trigonal TiZrO in No. 156 by PBEsol+DMFT -> largest lasting moment of a d shell in the paramagnet 0.089 μB, largest instantaneous moment of a d shell 1.526 μB, mass enhancement of the quasiparticles 1.144
triclinic Pb3CdSn2Se6 in No. 1, gallium substitutional on lead (Ga_Pb) (site 1 of 3), 1 in 6 by DFT (r2SCAN) -> substitution energy 1.01 eV
alpha-cesium tetraiodocadmate, neutral iodine vacancy defect (Vac_I) (3-fold site), 28-atom cell by DFT-PBEsol -> mean outward shift of the defect site's first shell of neighbours -0.386 Å, largest shift of a host atom 0.456 Å
cubic WFe4Al in No. 216, zinc substitutional on aluminum (Zn_Al), 1 in 4 by DFT-PBEsol -> substitution energy 0.87 eV
monoclinic Ba2BiAs5 in No. 8 by MACE-MPA-0 (machine-learned potential) -> transverse speed of sound in a polycrystal 1.629 km/s, elastic Debye temperature 174.4 K
orthorhombic Si2CN4 in No. 41, ruthenium substitutional on silicon (Ru_Si), 1 in 8 by DFT-PBEsol (remark: doubtful: it relaxed to a cell whose proportions differ from the given one's by over 8%) -> calculated widest gap near the Fermi level 0.883 eV, calculated gap between filled and empty levels 0.490 eV
hexagonal Li2IrSi3 in No. 194, neutral nitrogen interstitial defect (N_i), 36-atom cell by DFT (LDA) -> density of states within about 0.4 eV of the Fermi level 0.272 states/eV per atom
tetragonal IrRh6Zn in No. 123, neutral zinc vacancy defect (Vac_Zn), 32-atom cell by DFT (LDA) -> density of states within about 0.4 eV of the Fermi level 1.164 states/eV per atom
tetragonal CaRuO4 in No. 80 by hybrid DFT (HSE06) (remark: doubtful) -> calculated widest gap near the Fermi level 2.045 eV
scandium oxychloride, bromine substitutional on chlorine (Br_Cl) in a sheet, 1 in 8 by mTASK -> ionization potential 8.56 eV
monoclinic Mg2CdZnS4 in No. 8, (010) face, 8.0 Å film by DFT (LDA) -> electron affinity 4.04 eV
ZnMoF6 in R-3, (11-20) surface, 5.2 Å film by DFT-PBEsol -> largest spin moment on one atom 1.112 μB
orthorhombic ordered Ba0.5Sr0.5Ge in No. 26, rubidium substitutional on barium (Rb_Ba), 1 in 8 by DFT-PBEsol -> density of states within about 0.4 eV of the Fermi level 0.427 states/eV per atom
orthorhombic ordered ZnS0.625Se0.375 in No. 25, neutral selenium vacancy defect (Vac_Se) (site 2 of 2), 32-atom cell by hybrid DFT (HSE06) -> calculated widest gap near the Fermi level 2.225 eV, calculated gap between filled and empty levels 2.225 eV
tetragonal Y5PtZn4 in No. 123, (101) face, 3.5 Å film by DFT (r2SCAN) -> work function 3.53 eV
MnFe4Co in P3m1, (11-20) surface, 3.6 Å film by DFT (r2SCAN) (remark: doubtful: a missing or small moment may come from starting with too little spin, or none) -> density of states within about 0.2 eV of the Fermi level 1.746 states/eV per atom
monoclinic ScAgF4 in No. 14, (010) face, 5.2 Å film by hybrid DFT (HSE06) -> calculated band gap 5.25 eV
tetragonal Hf3In4 in No. 127, (100) face, 15.2 Å film by hybrid DFT (HSE06) -> work function 3.76 eV
hexagonal MgNi in No. 194, neutral magnesium-on-nickel antisite (Mg_Ni), 36-atom cell by DFT-PBEsol -> density of states within about 0.4 eV of the Fermi level 0.700 states/eV per atom
tetragonal LaZnNiGe2 in No. 119, (100) face, 4.1 Å film by DFT-PBEsol -> density of states within about 0.2 eV of the Fermi level 0.422 states/eV per atom
Ba2SrCa in P4mm, Cs substituting for Ba (next to 8 Ba, 4 Ca and 2 Sr), 1 in 16 by hybrid DFT (HSE06) -> density of states within about 0.4 eV of the Fermi level 1.124 states/eV per atom
rhombohedral V7Zn in No. 166, neutral vanadium vacancy defect (Va_V) (next to 7 V and 1 Zn), 32-atom cell, Zn-rich by r2SCAN+D3(BJ)-ATM -> defect formation energy 2.53 eV
cubic ScHfAl4 in No. 216 by DFT (r2SCAN) -> lattice constant a 7.484 Å
triclinic Ga3AlN2Sb2 in No. 1, neutral nitrogen vacancy defect (Vac_N) (site 2 of 4), 32-atom cell, from the pure elements by DFT-PBEsol -> defect formation energy 1.49 eV